| Crystal | System | Method | Remark | Ground-state q_Bader(Ti) [e] | Ti Bader charge (core-hole state, incl. hole charge) [e] |
|---|---|---|---|---|---|
| hydroxylated anatase TiO2(001), with 4.7 terminal OH per nm² | surface Ti atom (bonded to 6 O; 1.5 Å below the adsorbate-free surface's top heavy atom) beside intact adsorbed SiF4, coverage 0.78 per nm² | r²SCAN on r²SCAN+rVV10 geometries | the real surface's full reconstruction is left out | 2.34 | 2.14 |